Calculated properties

Ni2IrPt2Cu9Ga2 (P2/m), (21-2) surface / RPBE / C adsorption energy (RPBE): 2.66 eV